Calculated properties

Calculations on a Zn atom (bonded to 4 O; 3.57 Å from the defect) at interstitial H (charge -1; as H on metal; nearest metals Zn at 1.7 Å, In at 1.9 Å, Zn at 2.7 Å, Zn at 2.8 Å and Zn at 3.0 Å) in amorphous indium-zinc oxide (1:5 In:Zn) with HSE06 on r²SCAN geometries (remark: such values missed their lab check; a learned potential made the glass; usually not the lowest form at this charge; includes a lasting rearrangement of the glass) yield a C_Q (e²qQ/h) of ⁶⁷Zn of 31.4 MHz.
With LAK on r²SCAN geometries, we obtain for a Zn atom (bonded to 4 O; to 5 O without the defect; 2.03 Å from the defect) at an O vacancy holding one H (charge +1; as H on metal; the missing O was bonded to 4 Zn; nearest metals Zn at 1.9 Å, Zn at 2.0 Å, Zn at 2.0 Å, Zn at 2.4 Å and Zn at 3.1 Å) in amorphous gallium-zinc oxide (1:5 Ga:Zn) (remark: such values missed their lab check; a learned potential made the glass) a C_Q (e²qQ/h) of ⁶⁷Zn of -23.5 MHz.